DFT results

## 2H-MoTe2 in P63/mmc, N at the Te position
DD-RSH-CAM results
remark: a less sure level; this method missed its lab check
ε(0/-) − E_v: 0.55 eV
E_c − ε(0/-): 0.59 eV